DFT results

When the (100) surface of Zr5In in Cmmm (8.8 Å film) is calculated with HSE12s, the work function is 3.8 eV.